DFT results

At the r²SCAN level, tetragonal Ti₅ZnTl₂ (I4/mmm) shows a cell volume per atom of 18 Å3/atom.

At the HSE06 level, tetragonal YZrN₂ (P4/mmm) shows a cell volume per atom of 13 Å3/atom.